When cubic MgAl2O4(100) grown on cubic Fe(100) is calculated with r2SCAN+rVV10 (remark: this method missed its lab check), the bulk static εzz of the film material (z along the film normal) is 7.88 and the clamped-ion bulk permittivity of the film material in the film thickness direction is 2.94.

When P21/c HfO2(11-1) on Fm-3m TiN(100) is calculated with r2SCAN+rVV10 (remark: this method missed its lab check), the bulk static εzz of the film material (z along the film normal) is 16.7 and the clamped-ion bulk permittivity of the film material in the film thickness direction is 4.52.

We ran r2SCAN+rVV10 on X1-La2SiO5(100) grown on fcc Ni(110) (remark: this method missed its lab check) and found that its bulk static εzz of the film material (z along the film normal) is 13.4 and its clamped-ion bulk permittivity of the film material in the film thickness direction is 3.68.

We ran r2SCAN+rVV10 on HfO2(010) [Pbca] grown on cubic ZrN(100) (remark: this method missed its lab check) and found that its bulk static εzz of the film material (z along the film normal) is 22.4 and its clamped-ion bulk permittivity of the film material in the film thickness direction is 4.88.